Computed values

CoIrTi<sub>4</sub> (P4/mmm), point defect Hf<sub>Ti</sub> (next to 4 Co, 1 Ir and 9 Ti), 1 out of 16
functional: r2SCAN
a-axis length: 3.044 Å
c-axis lattice parameter: 9.756 Å
⟨d<sub>NN</sub>⟩ (dopant site, 14-fold coordination): 2.900 Å
atomic volume change ΔΩ/Ω<sub>0</sub>: 1.449 %

WCrCN(11-20) surface (P3m1), 8.4 Å thick layer
functional: PBEsol
E<sub>surf</sub>: 3.27 J m⁻²

ScCuSeS (Cm)
functional: r²SCAN+D3(BJ)-ATM
formation energy: -1.43 eV/atom

MgSr<sub>5</sub>Ba<sub>6</sub> (C2/m)
functional: HSE06
theoretical band gap E<sub>g</sub>: 0.00 eV